Simulation summary

Sb replacing Si at the (211) twin in C11b-structured MoSi₂, solute concentration at the boundary of 1 atom/0.85 nm² by r²SCAN (remark: not checked against measurements) → segregation energy from a substitutional site in bulk MoSi2 (negative if bound) (most stable site) -1.05 eV